Compound; Symmetry; Theory; Nearest neighbours (V–Ru) [Å]; Nearest neighbours (Fe–Fe) [Å]; Nearest neighbours (Fe–Ru) [Å]
VFeRu3; P-1, no. 2; r2SCAN; 2.55; 2.56; 2.57